β-Si$_3$N$_4$ in P6$_3$/m, nearest-neighbor Mg$_{Si}$–Al$_{Si}$ pair, lowest-energy structure taken separately for each charge by DD-r²SCAN (remark: not checked against measurements) => minimum eigenvalue of the elastic dipole tensor P(q = -1), electron chemical potential at the VBM (positive for a defect that expands the host) 9.1 eV, P$_2$ (principal elastic dipole components ordered P$_1$ ≤ P$_2$ ≤ P$_3$, positive = expansive), q = -1, E$_F$ = E$_{VBM}$ 17.6 eV, highest elastic dipole principal value for the defect with charge -1, Fermi level at the top of the valence band (expansion positive) 27.0 eV
zinc-blende GaAs in F-43m, interstitial N, in the lowest form on its migration path by r2SCAN (remark: this method missed its lab check) => minimum eigenvalue of the elastic dipole tensor P(q = -1), electron chemical potential at the VBM (positive for a defect that expands the host) -0.4 eV, P$_2$ (principal elastic dipole components ordered P$_1$ ≤ P$_2$ ≤ P$_3$, positive = expansive), q = -1, E$_F$ = E$_{VBM}$ 4.1 eV, highest elastic dipole principal value for the defect with charge -1, Fermi level at the top of the valence band (expansion positive) 11.2 eV
wurtzite ZnO, nearest-neighbor H$_{i}$–Sn$_{Zn}$ pair, lowest-energy structure taken separately for each charge by HSE06 (remark: not checked against measurements) => minimum eigenvalue of the elastic dipole tensor P(q = +1), electron chemical potential at the VBM (positive for a defect that expands the host) 10.7 eV, P$_2$ (principal elastic dipole components ordered P$_1$ ≤ P$_2$ ≤ P$_3$, positive = expansive), q = +1, E$_F$ = E$_{VBM}$ 12.2 eV, highest elastic dipole principal value for the defect with charge +1, Fermi level at the top of the valence band (expansion positive) 17.0 eV
diamond-cubic Ge, nearest-neighbor V$_{Ge}$–Sb$_{Ge}$ pair, lowest-energy structure taken separately for each charge by DD-r²SCAN => minimum principal component of the elastic dipole tensor for q = 0 (positive = expansive) -12.1 eV, middle principal value of the elastic dipole tensor P$_{ij}$ at q = 0 (positive = expands the crystal) -1.9 eV, elastic dipole tensor, max. principal value (q = 0, > 0 for expansion) 3.0 eV
Hf1 O4 Zr1 in Pc, nearest-neighbor La$_{Zr}$–C$_{O}$ pair, ordered alloy, ground-state structure in each charge state by HSE06 (remark: not checked against measurements) => minimum eigenvalue of the elastic dipole tensor P(q = -1), electron chemical potential at the VBM (positive for a defect that expands the host) 13.8 eV, P$_2$ (principal elastic dipole components ordered P$_1$ ≤ P$_2$ ≤ P$_3$, positive = expansive), q = -1, E$_F$ = E$_{VBM}$ 19.3 eV, highest elastic dipole principal value for the defect with charge -1, Fermi level at the top of the valence band (expansion positive) 31.8 eV
wurtzite GaN in P63mc, Be on Ga's site next to interstitial F, in its lowest form at each charge by DD-r²SCAN (remark: not checked against measurements) => minimum eigenvalue of the elastic dipole tensor P(q = -1), electron chemical potential at the VBM (positive for a defect that expands the host) -2.3 eV, P$_2$ (principal elastic dipole components ordered P$_1$ ≤ P$_2$ ≤ P$_3$, positive = expansive), q = -1, E$_F$ = E$_{VBM}$ -0.4 eV, highest elastic dipole principal value for the defect with charge -1, Fermi level at the top of the valence band (expansion positive) 19.9 eV
sapphire (Al$_2$O$_3$), nearest-neighbor H$_{i}$–Zn$_{Al}$ pair, lowest-energy structure taken separately for each charge by DD-r²SCAN (remark: the supercell may bias an open shell's anisotropy; not checked against measurements) => minimum eigenvalue of the elastic dipole tensor P(q = +2), electron chemical potential at the VBM (positive for a defect that expands the host) 12.8 eV, P$_2$ (principal elastic dipole components ordered P$_1$ ≤ P$_2$ ≤ P$_3$, positive = expansive), q = +2, E$_F$ = E$_{VBM}$ 14.8 eV, highest elastic dipole principal value for the defect with charge +2, Fermi level at the top of the valence band (expansion positive) 27.9 eV
4H-SiC in P63mc, vanadium (V, which isn't a vacancy) on Si's site next to interstitial H, in its lowest form at each charge by r2SCAN (remark: not checked against measurements) => minimum eigenvalue of the elastic dipole tensor P(q = +1), electron chemical potential at the VBM (positive for a defect that expands the host) 4.2 eV, P$_2$ (principal elastic dipole components ordered P$_1$ ≤ P$_2$ ≤ P$_3$, positive = expansive), q = +1, E$_F$ = E$_{VBM}$ 13.4 eV, highest elastic dipole principal value for the defect with charge +1, Fermi level at the top of the valence band (expansion positive) 14.0 eV
ferroelectric orthorhombic HfO$_2$, nearest-neighbor N$_{O}$–C$_{O}$ pair, lowest-energy structure taken separately for each charge by DD-r²SCAN (remark: the supercell may bias an open shell's anisotropy; not checked against measurements) => minimum principal component of the elastic dipole tensor for q = 0 (positive = expansive) -12.4 eV, middle principal value of the elastic dipole tensor P$_{ij}$ at q = 0 (positive = expands the crystal) 7.9 eV, elastic dipole tensor, max. principal value (q = 0, > 0 for expansion) 19.3 eV
diamond cubic Si, nearest-neighbor Sn$_{Si}$–Pt$_{Si}$ pair, lowest-energy structure taken separately for each charge by DD-r²SCAN => minimum eigenvalue of the elastic dipole tensor P(q = +1), electron chemical potential at the VBM (positive for a defect that expands the host) 2.8 eV, P$_2$ (principal elastic dipole components ordered P$_1$ ≤ P$_2$ ≤ P$_3$, positive = expansive), q = +1, E$_F$ = E$_{VBM}$ 4.1 eV, highest elastic dipole principal value for the defect with charge +1, Fermi level at the top of the valence band (expansion positive) 12.3 eV
O4 Si1 Zr1 in I4$_1$/amd, nearest-neighbor P$_{Si}$–Al$_{Si}$ pair, lowest-energy structure taken separately for each charge by HSE06 (remark: the pair may not be bound; not checked against measurements) => minimum eigenvalue of the elastic dipole tensor P(q = -2), electron chemical potential at the VBM (positive for a defect that expands the host) 11.5 eV, P$_2$ (principal elastic dipole components ordered P$_1$ ≤ P$_2$ ≤ P$_3$, positive = expansive), q = -2, E$_F$ = E$_{VBM}$ 13.7 eV, highest elastic dipole principal value for the defect with charge -2, Fermi level at the top of the valence band (expansion positive) 28.2 eV
zinc blende GaP, nearest-neighbor Zn$_{Ga}$–O$_{P}$ pair, lowest-energy structure taken separately for each charge by r2SCAN (remark: not checked against measurements) => minimum principal component of the elastic dipole tensor for q = 0 (positive = expansive) -9.4 eV, middle principal value of the elastic dipole tensor P$_{ij}$ at q = 0 (positive = expands the crystal) -9.4 eV, elastic dipole tensor, max. principal value (q = 0, > 0 for expansion) -1.9 eV
monoclinic ZrO2 in P21/c, C on O's site next to La on Zr's site, in its lowest form at each charge by HSE06 (remark: not checked against measurements) => minimum eigenvalue of the elastic dipole tensor P(q = +3), electron chemical potential at the VBM (positive for a defect that expands the host) 7.5 eV, P$_2$ (principal elastic dipole components ordered P$_1$ ≤ P$_2$ ≤ P$_3$, positive = expansive), q = +3, E$_F$ = E$_{VBM}$ 27.5 eV, highest elastic dipole principal value for the defect with charge +3, Fermi level at the top of the valence band (expansion positive) 28.6 eV
alpha-quartz SiO2 in P3221, N on O's site next to Sn on Si's site, in its lowest form at each charge by DD-r²SCAN (remark: not checked against measurements) => minimum eigenvalue of the elastic dipole tensor P(q = -1), electron chemical potential at the VBM (positive for a defect that expands the host) -0.6 eV, P$_2$ (principal elastic dipole components ordered P$_1$ ≤ P$_2$ ≤ P$_3$, positive = expansive), q = -1, E$_F$ = E$_{VBM}$ 4.1 eV, highest elastic dipole principal value for the defect with charge -1, Fermi level at the top of the valence band (expansion positive) 9.0 eV
sinoite (Si$_2$N$_2$O), Sb$_{i}$ center, minimum-energy geometry along the jump path by r2SCAN (remark: a rival form or path lies close; not checked against measurements) => minimum eigenvalue of the elastic dipole tensor P(q = -1), electron chemical potential at the VBM (positive for a defect that expands the host) 10.1 eV, P$_2$ (principal elastic dipole components ordered P$_1$ ≤ P$_2$ ≤ P$_3$, positive = expansive), q = -1, E$_F$ = E$_{VBM}$ 13.5 eV, highest elastic dipole principal value for the defect with charge -1, Fermi level at the top of the valence band (expansion positive) 37.3 eV
hexagonal La2O3 in P-3m1, Zr on La's site next to a vacancy of O, in its lowest form at each charge by r2SCAN (remark: not checked against measurements) => minimum eigenvalue of the elastic dipole tensor P(q = +1), electron chemical potential at the VBM (positive for a defect that expands the host) -6.7 eV, P$_2$ (principal elastic dipole components ordered P$_1$ ≤ P$_2$ ≤ P$_3$, positive = expansive), q = +1, E$_F$ = E$_{VBM}$ -4.8 eV, highest elastic dipole principal value for the defect with charge +1, Fermi level at the top of the valence band (expansion positive) 0.0 eV
CuAu-I ordered InGaAs$_2$ in P$\bar{4}$m2, Ca$_{i}$ center, chemically ordered alloy, most stable configuration on the diffusion path by r2SCAN (remark: a rival form or path lies close; not checked against measurements) => minimum eigenvalue of the elastic dipole tensor P(q = +2), electron chemical potential at the VBM (positive for a defect that expands the host) 7.4 eV, P$_2$ (principal elastic dipole components ordered P$_1$ ≤ P$_2$ ≤ P$_3$, positive = expansive), q = +2, E$_F$ = E$_{VBM}$ 11.9 eV, highest elastic dipole principal value for the defect with charge +2, Fermi level at the top of the valence band (expansion positive) 13.7 eV
rutile GeO$_2$ in P4$_2$/mnm, Au$_{Ge}$ center, lowest-energy structure taken separately for each charge by r2SCAN (remark: not checked against measurements) => minimum eigenvalue of the elastic dipole tensor P(q = +1), electron chemical potential at the VBM (positive for a defect that expands the host) 6.8 eV, P$_2$ (principal elastic dipole components ordered P$_1$ ≤ P$_2$ ≤ P$_3$, positive = expansive), q = +1, E$_F$ = E$_{VBM}$ 9.2 eV, highest elastic dipole principal value for the defect with charge +1, Fermi level at the top of the valence band (expansion positive) 15.0 eV
monoclinic Ga$_2$O$_3$, nearest-neighbor Mg$_{Ga}$–Al$_{Ga}$ pair, lowest-energy structure taken separately for each charge by HSE06 (remark: the supercell may bias an open shell's anisotropy; not checked against measurements) => minimum eigenvalue of the elastic dipole tensor P(q = +1), electron chemical potential at the VBM (positive for a defect that expands the host) -0.3 eV, P$_2$ (principal elastic dipole components ordered P$_1$ ≤ P$_2$ ≤ P$_3$, positive = expansive), q = +1, E$_F$ = E$_{VBM}$ 2.6 eV, highest elastic dipole principal value for the defect with charge +1, Fermi level at the top of the valence band (expansion positive) 4.2 eV
anatase TiO2 in I41/amd, interstitial Fe, in the lowest form on its migration path by PBEsol (remark: the supercell may bias an open shell's anisotropy; not checked against measurements) => minimum eigenvalue of the elastic dipole tensor P(q = +3), electron chemical potential at the VBM (positive for a defect that expands the host) 11.1 eV, P$_2$ (principal elastic dipole components ordered P$_1$ ≤ P$_2$ ≤ P$_3$, positive = expansive), q = +3, E$_F$ = E$_{VBM}$ 15.5 eV, highest elastic dipole principal value for the defect with charge +3, Fermi level at the top of the valence band (expansion positive) 20.3 eV
cubic diamond (C), nearest-neighbor Al$_{C}$–Al$_{C}$ pair, lowest-energy structure taken separately for each charge by r2SCAN => minimum eigenvalue of the elastic dipole tensor P(q = +1), electron chemical potential at the VBM (positive for a defect that expands the host) 22.0 eV, P$_2$ (principal elastic dipole components ordered P$_1$ ≤ P$_2$ ≤ P$_3$, positive = expansive), q = +1, E$_F$ = E$_{VBM}$ 53.7 eV, highest elastic dipole principal value for the defect with charge +1, Fermi level at the top of the valence band (expansion positive) 62.1 eV
cubic BAs in F$\bar{4}$3m, Cl$_{i}$ center, minimum-energy geometry along the jump path by r2SCAN (remark: not checked against measurements) => minimum eigenvalue of the elastic dipole tensor P(q = -1), electron chemical potential at the VBM (positive for a defect that expands the host) 8.5 eV, P$_2$ (principal elastic dipole components ordered P$_1$ ≤ P$_2$ ≤ P$_3$, positive = expansive), q = -1, E$_F$ = E$_{VBM}$ 8.9 eV, highest elastic dipole principal value for the defect with charge -1, Fermi level at the top of the valence band (expansion positive) 45.9 eV
2H-AlN, nearest-neighbor V$_{N}$–Sc$_{Al}$ pair, lowest-energy structure taken separately for each charge by r2SCAN (remark: not checked against measurements) => minimum eigenvalue of the elastic dipole tensor P(q = -1), electron chemical potential at the VBM (positive for a defect that expands the host) 0.5 eV, P$_2$ (principal elastic dipole components ordered P$_1$ ≤ P$_2$ ≤ P$_3$, positive = expansive), q = -1, E$_F$ = E$_{VBM}$ 10.0 eV, highest elastic dipole principal value for the defect with charge -1, Fermi level at the top of the valence band (expansion positive) 14.2 eV
rutile SnO$_2$, nearest-neighbor In$_{Sn}$–F$_{O}$ pair, lowest-energy structure taken separately for each charge by HSE06 (remark: not checked against measurements) => minimum principal component of the elastic dipole tensor for q = 0 (positive = expansive) 2.5 eV, middle principal value of the elastic dipole tensor P$_{ij}$ at q = 0 (positive = expands the crystal) 7.3 eV, elastic dipole tensor, max. principal value (q = 0, > 0 for expansion) 8.9 eV